DFT results

| Crystal | Symmetry | System | Theory | Remark | Result |
|---|---|---|---|---|---|
| hydrogenated amorphous carbon (a-C:H) with 36% H (modelled as C96H54) | - | one N2 molecule, at one cell's bottleneck, in a ring of 17 C atoms, centred 1.58 Å from the nearest atom of the undisturbed glass, closest contact N to H 2.01 Å | r²SCAN on r²SCAN+rVV10 geometries | not checked against measurements; the glass is a bond-switching model; for the intact gas, which may also react with the glass | activation energy of permeability (peak of the lowest-barrier path across the glass, gas-phase reference) 2.30 eV; diffusion energy barrier ΔE_diff (top of the easiest pathway through the glass, with the lowest-energy site as zero) 2.14 eV |
| one Cs atom on free-standing monolayer h-BN with a single N vacancy | - | - | HSE06+rVV10 on r²SCAN+rVV10 geometries | not checked against measurements; assumes that the spin changes freely | energy barrier for penetration through the sheet from above, measured from the landing site 10.22 eV; bottom-to-top penetration barrier (E_b) from the as-landed adsorbed state 10.22 eV |
| wurtzite GaN with 8.33% Be and 8.33% Ti on the cation sublattice | - | fully relaxed Ga40Be4Ti4N48 supercell, one special quasi-random structure | r²SCAN+rVV10 | - | mean net Bader charge of Ga 1.66 e; mean net Bader charge of Be 1.73 e; mean net Bader charge of Ti 2.04 e; mean net Bader charge of N -1.70 e |
| gaseous GeH(tBu) | - | name: (tert-butyl)hydridogermanium | ωB97M-V//ωB97X-D3(BJ) | not checked against measurements | adiabatic ionization potential 7.75 eV |
| surface decomposition of CH3C(CH2)CH2* to CH3C(CH)CH2* + H* on the Al termination of Al3Ta(110) | - | - | harmonic transition-state theory on RPBE//rev-vdW-DF2 | a lower minimum than the products' lies just after the saddle | log10 of the reverse rate constant in s⁻¹ at 300 °C, per site at unit coverages 11.7 |
| O_Si defect 2.5 Å beneath the Ni/Si-terminated (111) surface of NiSi | - | lattice constants ordered b < a < c, oxygen displaced from the site upon relaxation | rev-vdW-DF2 | this method missed its lab check on pure metals; a whole plane shifted sideways, so it may depend on the slab's size; metastable, as the impurity lies over 1 eV lower away from the site; reference state: a whole plane shifted sideways, so it may depend on the slab's size | segregation energy E_seg with respect to the same type of site at a depth of 4.9 Å (negative if this site is favoured) -0.09 eV |
| bare TiN(100) slab | - | reaction [C6H5N]H* + Mo(NtBu)2(NMe2)2 → [C6H5N]Mo(NtBu)2(NMe2)* + HNMe2 (Mo(NtBu)2(NMe2)2 = bis(tert-butylimido)bis(dimethylamido)molybdenum) at a full inhibitor layer of aniline (bound by aniline → C6H6N* + ½ H2; 4.5 per nm²), less one molecule per cell,, in-plane cell area 1.78 nm², pressure of the gas 10 Pa | transition-state theory on r²SCAN+rVV10 | not checked against measurements; an unconfirmed saddle; with estimated vibrations | Arrhenius activation energy at 250 °C, relative to the adsorbed state 1.39 eV; lg(A/s⁻¹) for the forward reaction of the adsorbed reactant, T = 250 °C 8.6; decadic logarithm of the rate coefficient in s⁻¹ for reaction out of the adsorbed state at 250 °C -4.8; log10 of the reactive uptake coefficient at 250 °C -21.5 |
| interstitial K atom in sp²-bonded a-BN | - | E_F = E_g/2 above the VBM | DD-PBE0 on r²SCAN geometries | not checked against measurements; the glass is a bond-switching model; the guest binds to a flaw of the glass in some cells | charge state with the lowest formation energy 1 e |
| otherwise hydrogen-saturated 2×1 silicon (001) surface | - | band of the umbrella of SiH3 bonded to Ge (2 modes per cell) at the reacting site after the step Si2H6(g) → SiH3* + SiH3* (at neighbouring atoms of two dimers in one row (bare Ge and bare Ge)), 2.4 nm² surface cell | r²SCAN+rVV10 | not checked against measurements; this method's intensities are noisy on Si and Ge, and weak ones by twofold or more; the product may have lower forms | infrared band strength per cell for out-of-plane polarisation 220 km/mol |
| O_i defect in amorphous In-Zn oxide, cation ratio In:Zn = 5:1 | - | at a site where it rests at charge 0 as a peroxide ion, with O bonded to In at 2.19 Å, In at 2.20 Å, In at 2.64 Å, and O bonded to In at 2.13 Å, In at 2.29 Å, Fermi level at the conduction band minimum, against ½O2 | HSE06 hybrid DFT | a learned potential made the glass; not checked against measurements, and a related check on crystals missed; one site in one model; includes a lasting rearrangement of the glass | energy of formation for charge state 0 0.72 eV |
| NiAs-type IrSn | P63/mmc | r2SCAN structure | DFT (PBEsol) | - | mean Fermi velocity v_F 8.91 ×10⁵ m/s |
| clean (110) surface of InP | - | Hf atom (in Cl3Hf; bonded to 3 Cl, and to P of the surface) of the adsorbed product of the step HfCl4 → HfCl3* + Cl*, adsorbate coverage of 0.68 per nm² | r²SCAN ΔSCF on r²SCAN+rVV10 geometries | not checked against measurements; the product may have lower forms; less sure, as electrons probably drifted into a level that the hole pulls down; less sure for a transition metal in a compound | Hf 4f7/2 BE shift from Hf with 4 bonded Cl neighbors in HfCl4 vapor -2.14 eV; electronic relaxation part of the hafnium 4f7/2 XPS shift, referenced to Hf attached to 4 Cl in HfCl4 vapour -2.25 eV |
| amorphous SiO2 with 4.1 OH per nm² | - | bis(ethylbenzene)molybdenum adsorbed on a full inhibitor layer of butylphosphonic acid (bound by BuPO3H2 + OH* → PC4H10O3* + H2O; 3.4 per nm²), less one molecule per cell,, 1.45 nm² cell, gas at 10 Pa | transition-state theory on r²SCAN+rVV10 | not checked against measurements; a better pose may have been missed; one patch of a glass that a learned potential made; the slab has a lower form; with estimated vibrations | log10 of the equilibrium fractional coverage by the intact molecule at 250 °C, ignoring reactions -7.0 |
| low-density amorphous InGaZnO4 (4.75 g/cm³) | - | Zn atom (bonded to 3 O; 3.33 Å from the defect) at an O vacancy (charge 0; the missing O was bonded to 3 In; nearest metals In at 1.9 Å, In at 2.0 Å, In at 3.0 Å, Zn at 3.3 Å and In at 3.6 Å) | r2SCAN meta-GGA | not checked against measurements; a learned potential made the glass; with the core hole its sign may differ | ΔE_B(Zn 1s, initial state) with respect to the pristine-film Zn average 0.66 eV; initial-state chemical shift of the Zn 1s XPS binding energy from the same atom's defect-free value 0.10 eV |
| gas-phase reaction LaCl2(NCO) → LaCl2 + NCO | - | - | a collision-limit estimate on ωB97M(2)//PBE0-D3(BJ) | not checked against measurements | log10 of the upper-bound first-order rate constant (s⁻¹) in the high-pressure limit at 200 °C -38.6; log10 of the upper-bound first-order rate constant (s⁻¹) in the high-pressure limit at 300 °C -28.8; log10 of the upper-bound first-order rate constant (s⁻¹) in the high-pressure limit at 400 °C -21.8 |
| amorphous Si4O5N2 | - | reaction Si-O + NH3 → Si-NH2 + H-O of one molecule with one Si-O bond, at one 1.65 Å bond picked for a low transition state, with the attacked Si bonded to 2 O and 2 N, and the leaving O to 2 Si at an angle of 91° to the bond | r²SCAN+rVV10 | not checked against measurements; a learned potential made the glass | encounter complex energy relative to the infinitely separated molecule and glass -0.38 eV |
| a-InGaZnO (In:Ga:Zn = 1:2:1) | - | O atom (bonded to 3 Ga; 3.41 Å from the defect) at interstitial H (charge +1; as a hydroxyl; nearest metals Zn at 2.4 Å, In at 2.6 Å, In at 2.6 Å, Ga at 2.9 Å and Ga at 3.0 Å) | LAK on r²SCAN geometries | such values missed their lab check; a learned potential made the glass | C_Q (e²qQ/h) of ¹⁷O 5.20 MHz |
| the gas-phase reaction Si(CH3)3(N(CH3)2) + Si(NH2)(OSiH3)3 → Si(CH3)3(NHSi(OSiH3)3) + HN(CH3)2 | - | second reactant: a molecular model of an amino group on oxide; surface modeled: silicon oxynitride | transition-state theory with Eckart tunneling on PBE0-D3(BJ)//ωB97X-D3(BJ) | not checked against measurements | log₁₀ of the rate coefficient in cm³ molecule⁻¹ s⁻¹ at 100 °C in the high-pressure limit -31.5; log₁₀ of the rate coefficient in cm³ molecule⁻¹ s⁻¹ at 200 °C in the high-pressure limit -28.6; log₁₀ of the rate coefficient in cm³ molecule⁻¹ s⁻¹ at 300 °C in the high-pressure limit -26.7; log₁₀ of the rate coefficient in cm³ molecule⁻¹ s⁻¹ at 400 °C in the high-pressure limit -25.4 |
| Rh_2 cluster on 1L-MoSe2 | - | lowest-energy structure found, unreacted with the surface | rev-vdW-DF2 | the same calculation in r2SCAN+rVV10 missed its lab check; rests on an intact structure that is metastable against reacting with the surface | binding energy per atom relative to isolated adatoms (positive = bound) 0.28 eV; detachment energy of one atom to an isolated adatom 0.57 eV; energy per atom relative to the bulk metal 2.83 eV; per-atom atomization energy of the supported cluster, to free atoms and the bare surface 3.28 eV |
| amorphous In-Zn-O with In:Zn = 1:5 | - | interstitial H (charge 0; as H on metal; nearest metals Zn at 1.7 Å, Zn at 2.2 Å, Zn at 2.6 Å, In at 2.6 Å and Zn at 2.6 Å) | r2SCAN meta-GGA | not checked against measurements; a learned potential made the glass; this form is never the stable one in HSE06 | rms EPR linewidth ΔB_rms (whole pattern, In, Ga and H hyperfine structure) 18.8 mT; rms width of the whole ESR spectrum from In, Ga and H hyperfine coupling with the dominant nucleus omitted 9.6 mT; participation ratio (PR) of the spin density as a fraction of a roughly 150-atom cell 0.046 |
| c-boron arsenide | - | Cr_i defect, charge q = 0, n_def = 1×10²⁰ cm⁻³ | PBEsol (partly with r²SCAN force constants) + T-matrix and Boltzmann transport | the same calculation in r2SCAN missed its lab check; from a small supercell, whose images affect the defect strongly | relative lowering of the 300 K lattice thermal conductivity 91 %; thermal resistivity increment ΔW (300 K) 7.7 m K/kW |
| dysprosium oxide (Dy2O3) | #206 | Mo_Dy defect, Wyckoff 8a site, 6-fold coordinated by O, mean neighbour distance 2.28 Å | DD-RSH-CAM | - | ZPL position for electron capture by a center of charge +2 3.43 eV; Franck–Condon shift for electron capture at charge +2 1.12 eV; average vibrational quantum for electron capture by a centre of charge +2 81 meV; lower bound on the electron–phonon coupling strength (Huang–Rhys S) for electron capture at defect charge +2 13.8; classical barrier for nonradiative electron capture in the +2 charge state 1.20 eV; luminescence peak if a centre of charge +2 captures an electron radiatively 2.32 eV |
| surface decomposition of CH2OH* to HCHO* + H* on the Si termination of TaSi2(10-12) | - | - | harmonic transition-state theory on optB88-vdW//rev-vdW-DF2 | the same calculation in rev-vdW-DF2 missed its lab check on barriers | log10 k_f(200 °C) in s⁻¹ 6.4; log10 k_f(300 °C) in s⁻¹ 7.6; log10 k_f(400 °C) in s⁻¹ 8.4 |
| gas-phase reaction Hf(iBu)4 → HfH(iBu)3 + Me2C=CH2 | - | - | ωB97M-V//PBE0-D3(BJ) | not checked against measurements; the saddle lies below the separated products | one-step enthalpy of the transition state relative to the reactants at 298 K 96.1 kJ mol⁻¹; Gibbs free energy of activation at 298 K and 1 bar (one step) 101 kJ mol⁻¹; Gibbs free energy of activation at 500 K and 1 bar (one step) 103 kJ mol⁻¹; Gibbs free energy of activation at 700 K and 1 bar (one step) 104 kJ mol⁻¹ |
| surface reaction CNC(CH3)(O)NC_ads → CH3C(O)NC_ads + CN_ads over Ni(111) | - | - | RPBE//rev-vdW-DF2 | not checked against measurements | reaction energy relative to isolated adsorbed species, without coadsorbate interactions -0.84 eV |
| gas-phase reaction Zn(SiH3)Cl → ZnCl + SiH3 | - | - | r²SCAN-D4//PBE0-D3(BJ) | - | bond dissociation enthalpy at 298 K 285.7 kJ mol⁻¹ |
| gas-phase reaction ZnCl2(NMe3) → ZnCl2 + NMe3 | - | - | CCSD(T)//PBE0-D3(BJ) | not checked against measurements | bond dissociation enthalpy at 298 K 116.5 kJ mol⁻¹ |
| Sc-doped wurtzite GaN with Sc on 12.5% of cation sites | - | stress-free, single Ga42Sc6N48 special quasirandom structure, collective polarization reversal through the hexagonal-BN-like intermediate | DFT (PBEsol) | not checked against measurements | polarization reversal barrier 352.4 meV per formula unit; total energy change on polarization reversal with the dopant configuration frozen 0.6 meV per formula unit |
| a free-standing (101) film of 4 cation layers cut from polar orthorhombic (Pca21) HfO2 | - | polar axis c, with 1 × (F⁻ added on the positive face and O replaced by F on the negative face) per 36 Å² cell | r²SCAN+rVV10 | not checked against measurements | mean bond length of F bound to 1 cation (at the polarization's positive face) 1.93 Å; mean Bader charge of F bound to 1 cation (at the polarization's positive face) -0.73 e; mean M–(μ_2-O) bond distance on the face with positive bound charge 2.00 Å; ⟨q_Bader⟩ of O_2c at the positive polar surface -1.26 e; mean M–(μ_3-O) bond distance on the face with positive bound charge 2.11 Å; ⟨q_Bader⟩ of O_3c at the positive polar surface -1.31 e |
| O vacancy decorated with 2 F atoms near the amorphous SiO2/amorphous InGaZnO4 interface | - | depth in a-InGaZnO4 = 2.2 Å, relative to interface 1 | HSE06 hybrid DFT | one site in one model; a lower structure may be missing; not checked against measurements | total detachment energy of 2 F to free atoms, Fermi level at the valence band edge of amorphous InGaZnO4 3.98 eV; binding energy of 2 F relative to free atoms (positive = bound), with the Fermi level at midgap of amorphous InGaZnO4 6.61 eV |
| the reactant complex of the gas-phase reaction Hf(CH3O)3Cp + B(OH)(OSiH3)2 → Hf(OB(OSiH3)2)(CH3O)3 + CpH | - | singlet; second reactant: a molecular model of boron's hydroxyl; surface modeled: silica | PBE0-D3(BJ)//ωB97X-D3(BJ) | not checked against measurements | H_rel (298 K, separated reactants as zero) -74.7 kJ mol⁻¹ |
| wurtzite Zn0.67Mg0.33O with Al on 12.5% of the cation sites and compensating vacancies on 6.25% of the cation sites | - | stress-free, one quasi-random Zn23Mg16Al6O48 cell | r2SCAN meta-GGA | not checked against measurements | piezoelectrically stiffened longitudinal sound velocity along the c axis 6.69 km/s |